Calculations on tetragonal PbSnZnSe3 (I4mm) with r2SCAN+rVV10 (remark: doubtful: the average over energy may be far from the value at the Fermi level itself, and can even change the other way) yield a D(E) averaged from about 0.2 eV below to about 0.2 eV above EF of 0.096 states/eV per atom.
With HSE06, we obtain for orthorhombic Fe2Ir5 (Immm) (remark: not the ground state) a D(E) averaged from about 0.2 eV below to about 0.2 eV above EF of 0.582 states/eV per atom, a spin polarization ratio near the Fermi energy of 1.31 % and a maximum spin magnetic moment on a single atom of 3.414 μ_B.
Calculations on orthorhombic Fe2CoCuB4 (Imm2) (uniaxially strained by -2.4% along [100]) with r2SCAN yield a D(E) averaged from about 0.2 eV below to about 0.2 eV above EF of 0.424 states/eV per atom, a spin polarization ratio near the Fermi energy of -24.93 % and a maximum spin magnetic moment on a single atom of 1.215 μ_B.
Calculations on tetragonal Ni3Au4 (I4/mmm) (uniaxially strained by -2.4% along [100]) with PBEsol yield a D(E) averaged from about 0.2 eV below to about 0.2 eV above EF of 0.961 states/eV per atom, a spin polarization ratio near the Fermi energy of -39.40 %, a maximum spin magnetic moment on a single atom of 0.504 μ_B, a strain energy of 1.198 meV atom⁻¹ and a tension-positive uniaxial stress of -1.348 GPa.
With HSE06, we obtain for Ru4Pd5 (I4/mmm) a D(E) averaged from about 0.2 eV below to about 0.2 eV above EF of 0.983 states/eV per atom, a modulus of rigidity (Hill average) of 107.1 GPa, a Young's modulus (Voigt–Reuss–Hill average) of 279.2 GPa, a C11 of 357.7 GPa, a C12 of 146.5 GPa and a C13 of 189.2 GPa.
Calculations on tetragonal Fe2GaSi (P4/mmm) with MS-B86bl yield a D(E) averaged from about 0.2 eV below to about 0.2 eV above EF of 0.785 states/eV per atom, an average band velocity magnitude at EF of 2.769 10⁵ m/s and a maximum spin magnetic moment on a single atom of 0.000 μ_B.
With PBEsol, we obtain for Ta8Si (I4/mmm) a D(E) averaged from about 0.2 eV below to about 0.2 eV above EF of 0.889 states/eV per atom.
Calculations on HfTi2C2 (P3m1) with r2SCAN-L yield a D(E) averaged from about 0.2 eV below to about 0.2 eV above EF of 0.391 states/eV per atom.